Computed values

Crystal  Case  Method  Remark  Result
reaction MoH2Cp2* → MoH2(Cp)* + (Cp)* on Mo(110) precovered with 4.6 H per nm²  periodic surface cell of 1.75 square nanometres  optB88-vdW//rev-vdW-DF2  the same calculation in rev-vdW-DF2 missed its lab check on clean surfaces' barriers  energy barrier for the surface reaction from the adsorbed initial state 0.23 eV; TS energy vs. gas-phase reactant -4.07 eV
the reaction cyclo[CCH(O)CH2CH2CCHCH2CH]* → CCHCH2CHCCH2CH2CHO* on Ru(0001)  -  rev-vdW-DF2  this method missed its lab check  energy barrier for the surface reaction from the adsorbed initial state 0.48 eV